DFT results

Within PBEsol, a sheet of ZrPI (ε_biax = +1% in plane) (remark: doubtful) is found to have an electron affinity of 4.8 eV. Within SCAN, a sheet of Pt2TiS2Se4 (uniaxial strain ε_xx = +1%, x ∥ shortest lattice vector) (remark: doubtful) is found to have an electron affinity of 4.9 eV. A sheet of vanadium diselenide (ε_biax = -1% in plane) was studied in HSE06, where its electron affinity equals 5.1 eV. Within revTPSS, a sheet of CdSeMoO6 (+1.5% biaxial strain in its plane) is found to have an electron affinity of 5.0 eV. A sheet of Bi3SbS6 was studied in PBE+D3(BJ) (remark: doubtful), where its electron affinity equals 5.2 eV. Within PBE, a sheet of Sn3CdO4 (remark: doubtful) is found to have an electron affinity of 3.5 eV. Within PBE, a sheet of nickel(II) bromide (ΔL/L_0 = +2% along the in-plane direction orthogonal to a shortest lattice vector, other dimensions clamped) is found to have an electron affinity of 5.0 eV. Within HSE06, a sheet of WSeTe (remark: doubtful) is found to have an electron affinity of 3.8 eV. A sheet of SnSb2S2Te2 (ε_biax = +1% in plane) was studied in HSE06@PBE (remark: doubtful), where its electron affinity equals 4.2 eV. Within PBE, a sheet of hafnium nitride iodide is found to have an electron affinity of 4.1 eV. Within PBE+D4, a sheet of antimony sulfide (uniaxial strain ε_xx = +1.6%, x ∥ shortest lattice vector) is found to have an electron affinity of 5.1 eV. Within PBEsol+D3(BJ), a sheet of phosphorus is found to have an electron affinity of 4.3 eV.